We ran DFT-HSE06 on hexagonal Ni₇Pd₃ in P6̄m2, #187 (remark: doubtful) and found that its E_form is -0.07 eV/atom.

When trigonal Br₆PbRbTl in P312, #149 is calculated with DFT-PBEsol, the E_form is -1.06 eV/atom.

We ran r2SCAN+SOC on tetragonal Cu₄ScZr₃ in P4/mmm, #123 (remark: doubtful: it includes the strain energy of another functional's geometry) and found that its E_form is -0.14 eV/atom.

We ran DFT-r2SCAN on Zn2GeSiAs4 in P1 and found that its E_form is -0.20 eV/atom.

When monoclinic K₂Li₂O₄Rh in C2/m, #12 is calculated with optB86b-vdW (remark: doubtful: it includes the strain energy of another functional's geometry), the E_form is -1.58 eV/atom.

When tetragonal ordered HfSi₀.₅Ge₀.₅O₄ in I4̄m2, #119 is calculated with DFT-PBEsol, the E_form is -3.01 eV/atom.

We ran DFT-HSE06 on rhombohedral C₃LuNY₇ in R3m, #160 and found that its E_form is -0.63 eV/atom.

We ran DFT-r2SCAN on ZrNbFe2AsP in Pmn21 and found that its E_form is -0.68 eV/atom.